Calculated properties

* Li2PbCdBr6 [R3, rhombohedral]: r²SCAN+rVV10 density of states effective mass for electrons 1.6 m_e, effective DOS Nc (T = 300 K) 5.1e+19 cm^-3, energy distance from the lowest conduction band to the next 0.84 eV, hole effective mass mh* 2.1 m_e, m*_DOS,h 7.0 m_e, VB effective density of states at room temperature 4.7e+20 cm^-3
* Ba4RhAgZn2 [P-6m2, hexagonal]: r²SCAN+rVV10 minimum Ag–Zn interatomic distance 2.62 Å, minimum Rh–Zn interatomic distance 2.62 Å, minimum Ba–Rh interatomic distance 3.32 Å, minimum Ba–Zn interatomic distance 3.32 Å
* Mn5Sb4 [I4/m, tetragonal]: r²SCAN stiffness coefficient c16 3.1 GPa
* La2Pt4Sn3Bi [P-4m2]: r²SCAN Bi quadrupolar coupling magnitude 286 MHz, position of the highest-frequency peak in the bismuth NQR spectrum 47.7 MHz
* RbSrLaBr6 [P-31c, trigonal]: r²SCAN+rVV10 principal EFG component Vzz at the Br site -5.47 ×10²¹ V/m², quadrupole asymmetry parameter for bromine 0.57, Br quadrupolar coupling magnitude 40.8 MHz, position of the highest-frequency peak in the bromine NQR spectrum 21.5 MHz
* Tl4ThTe4 [C2/m, monoclinic]: r²SCAN+rVV10 shifted to the HSE06 gap n∞ 3.26, electronic dielectric constant 10.6, optical constant n at 589 nm 4.21, long-wavelength refractive-index anisotropy 0.036, optical anisotropy Δn (589 nm) 0.153, direct absorption onset at α = 1 μm⁻¹ 1.88 eV
* Fe4Ta2O9 [Cc, monoclinic]: r²SCAN+U shifted to the HSE06 gap direct absorption onset at α = 1 μm⁻¹ 3.17 eV, computed offset of the absorption onset above the band gap 0.12 eV, direct absorption onset at α = 10 μm⁻¹ 4.55 eV, absorption coefficient at 589 nm from direct transitions 0.00 per μm, η_max of an ideal 0.5 μm thick solar cell (direct transitions only) 2.9 %
* GdYRh2Ga [Imm2, orthorhombic]: r²SCAN Gd 5d PDOS at EF (states/eV/Gd atom) 0.47, Gd 4f PDOS at EF (states/eV/Gd atom) 0.029, Y 4d PDOS at EF (states/eV/Y atom) 0.48, Rh 4d PDOS at EF (states/eV/Rh atom) 0.31, Ga 4s PDOS at EF (states/eV/Ga atom) 0.040, Ga 4p PDOS at EF (states/eV/Ga atom) 0.49
* LaFeN3 [P-1]: HSE06 computed smallest direct band-gap energy Eg,dir 0.83 eV
* Cm5Nb2O12 [C2/m, monoclinic]: r²SCAN principal EFG component Vzz at the Nb site -6.50 ×10²¹ V/m², quadrupole asymmetry parameter for niobium 0.11, Nb quadrupolar coupling magnitude 50.3 MHz, position of the highest-frequency peak in the niobium NQR spectrum 8.38 MHz
* CdI2-type GeI2: r²SCAN+rVV10 shear modulus 10.6 GPa, E 26.6 GPa, transverse contraction ratio 0.26, ρ 5.09 g/cc, modulus of hydrostatic compression 17.2 GPa, elastic anisotropy (universal index) 1.6
* Ti2WFe [P4/mmm]: r²SCAN principal EFG component Vzz at the Fe site -2.11 ×10²¹ V/m², quadrupole asymmetry parameter for iron 0.00